| Crystal | Symmetry | System | Theory | Remark | Result |
|---|---|---|---|---|---|
| ordered Hf$_{0.5}$Ti$_{0.5}$Ni (11-20) | R-3m, #166 | 8.3 Å thick film | MGGAC | - | density of electronic states g(E) within roughly 0.2 eV on either side of the Fermi level 0.768 states/eV per atom |
| ordered Mg$_{0.5}$Zn$_{1.5}$Ga | Immm, #71 | - | BEEF-vdW | - | density of electronic states g(E) within roughly 0.4 eV on either side of the Fermi level 0.288 states/eV per atom |
| Ti$_5$Se$_4$ (titanium selenide) | I4/m, #87 | (110) surface plane, 13.6 Å thick film | HSE06 hybrid DFT | - | work function 3.59 eV |
| HfTi$_2$SiC$_4$ | P3m1, #156 | - | r2SCAN+rVV10 | doubtful: it includes the strain energy of another functional's geometry | formation energy per atom -0.32 eV atom⁻¹ |
| ordered In$_{1.5}$Al$_{0.5}$NAs | Cm, #8 | tin dopant on an indium site ($\mathrm{Sn_{In}}$) (next to 1 N), on 1 of 12 sublattice sites | r2SCAN meta-GGA | - | density of electronic states g(E) within roughly 0.4 eV on either side of the Fermi level 0.102 states/eV per atom |
| MoCrC | P3m1 | (11-20) surface, 7.3 Å film | HSE06 hybrid DFT | - | density of electronic states g(E) within roughly 0.2 eV on either side of the Fermi level 0.556 states/eV per atom |
| trirutile nickel tantalate | - | manganese dopant on a nickel site ($\mathrm{Mn_{Ni}}$), on 1 of 4 sublattice sites | DFT (PBEsol) | doubtful: the moment doesn't fit the electron count, so bands are partly filled on this k-mesh | cell spin magnetic moment 10.72 μB; highest spin magnetic moment among all atomic sites 4.005 μB |
| CuNi$_3$Sn$_2$Sb (copper nickel tin antimonide) | Cm, #8 | (010) surface plane, 6.0 Å thick film | HSE06 hybrid DFT | - | calculated electronic band gap 0.00 eV |